We ran r2SCAN meta-GGA on Mg2GeO4 (Fddd) and found that its average Bader charge of Mg is 1.77 e, its average Bader charge of Ge is 2.40 e and its average Bader charge of O is -1.48 e.

We ran r2SCAN meta-GGA on tetragonal Na2CaF4 (I41/amd) and found that its Ca NQCC (absolute value) is 4.09 MHz, its maximum calcium nuclear quadrupole resonance (NQR) frequency is 0.876 MHz, its fluorine electric field gradient (Vzz) is 1.16 ×10²¹ V/m² and its asymmetry parameter of the electric field gradient at F is 0.92.

We ran r2SCAN meta-GGA on hexagonal Nb4GeC2N (P-6m2) and found that its nitrogen electric field gradient (Vzz) is -0.32 ×10²¹ V/m², its asymmetry parameter of the electric field gradient at N is 0.00, its N NQCC (absolute value) is 0.159 MHz and its maximum nitrogen nuclear quadrupole resonance (NQR) frequency is 0.119 MHz.

We ran r2SCAN meta-GGA on monoclinic ordered TiGe0.5Si0.5 (P21/m) and found that its volume-specific absorption cross-section σ_abs/V of a small sphere in H₂O (400–700 nm) is 16 μm²/μm³ and its volume-specific absorption cross-section σ_abs/V of a small sphere in H₂O (700–1350 nm) is 5.2 μm²/μm³.